First-principles data

formula & symmetry & theory & remark & enthalpy of mixing ΔH$_{mix}$ from the Pm end members K$_{3}$NaAu$_{2}$As$_{2}$ and Cs$_{3}$NaAu$_{2}$As$_{2}$ [meV/atom] \\
\hline
Cs$_{2}$KNaAu$_{2}$As$_{2}$ & #6 & DFT-PBEsol & doubtful: the cell and its end members may not have kept one structure & 14.31 \\